Q: What does r2SCAN+rVV10 give for a (001)-oriented surface of orthorhombic Ti4MgN5 (#71) (7.5 Å thick film)?
A: The surface energy γ is 3.54 J m-2.